- MgZn5O6 (P3m1, trigonal), (0001) in-plane biaxial strain of -2%: CHGNet 0.3.0+D3(BJ) (machine-learned potential) E_strained − E_unstrained 5.344 meV per atom, average in-plane stress (σxx + σyy)/2 (tensile > 0) -3.609 GPa
- WMoSe4 (P-6m2), +4.5% biaxial strain in the (0001) plane: PET-OMat-S+D3(BJ) (machine-learned potential) E_strained − E_unstrained 51.15 meV per atom, average in-plane stress (σxx + σyy)/2 (tensile > 0) 8.641 GPa
- Mg10TlIn (C2), -1.2% biaxial strain in the (001) plane: PET-MAD-S 1.6 (machine-learned potential) E_strained − E_unstrained 1.404 meV per atom, average in-plane stress (σxx + σyy)/2 (tensile > 0) -0.819 GPa
- L12 TaCo3, (110) in-plane biaxial strain of -1.5%: CHGNet 0.3.0 (machine-learned potential) E_strained − E_unstrained 5.206 meV per atom, average in-plane stress (σxx + σyy)/2 (tensile > 0) -4.496 GPa
- In3P2As (C222), +1% uniaxial strain along [010]: GFN1-xTB (tight binding) E_strained − E_unstrained 0.330 meV per atom, uniaxial stress σ (positive in tension) 0.403 GPa
- W2Mo2Se3STe4, two-dimensional crystal, biaxial in-plane strain ε = +0.5%: PET-OMat-S (machine-learned potential) E_strained − E_unstrained 0.652 meV per atom, average in-plane stress σ2D (+ tensile, − compressive) 0.614 N/m
- HgCdS2 (P6_3mc, hexagonal), shear strain of +2.25% between the [0001] and [11-20] directions: LDA E_strained − E_unstrained 0.517 meV per atom, σ_shear 0.305 GPa
- bcc Ta, (110) in-plane biaxial strain of +1.5%: PET-OMat-S (machine-learned potential) E_strained − E_unstrained 4.187 meV per atom, average in-plane stress (σxx + σyy)/2 (tensile > 0) 2.526 GPa
- Hg5SSe4 (R3m), -1% uniaxial strain along [0001]: PBEsol E_strained − E_unstrained 0.539 meV per atom, uniaxial stress σ (positive in tension) -0.590 GPa
- ZnSiN2 (R-3m), -1% biaxial strain in the (0001) plane: PBE E_strained − E_unstrained 3.461 meV per atom, average in-plane stress (σxx + σyy)/2 (tensile > 0) -6.241 GPa
- NaFeO2 (C2/m, monoclinic), (001) in-plane biaxial strain of +1.5%: PET-OMat-S (machine-learned potential) E_strained − E_unstrained 4.657 meV per atom, average in-plane stress (σxx + σyy)/2 (tensile > 0) 4.422 GPa
- GeSi2N4 (Pm), -1% uniaxial strain along [010]: GFN1-xTB (tight binding) E_strained − E_unstrained 1.114 meV per atom, uniaxial stress σ (positive in tension) -3.051 GPa
- Ti2Pt2GeSi (Pmn2_1, orthorhombic), -0.5% axial strain in the [010] direction: r2SCAN E_strained − E_unstrained 0.303 meV per atom, uniaxial stress σ (positive in tension) -1.036 GPa
- GaAlAsBi (I2_12_12_1, orthorhombic), (001) in-plane biaxial strain of +2%: MACE-MPA-0 (machine-learned potential) E_strained − E_unstrained 4.301 meV per atom, average in-plane stress (σxx + σyy)/2 (tensile > 0) 1.187 GPa
- SnPtS3Se, sheet, +6% uniaxial strain along a shortest lattice vector, other dimensions held: MACE-MPA-0+D3(BJ) (machine-learned potential) E_strained − E_unstrained 30.83 meV per atom, uniaxial stress (tension positive) 4.190 N/m
- Cd3In (Immm, orthorhombic), -0.8% axial strain in the [100] direction: PET-MAD-S 1.6 (machine-learned potential) E_strained − E_unstrained 0.368 meV per atom, uniaxial stress σ (positive in tension) -0.653 GPa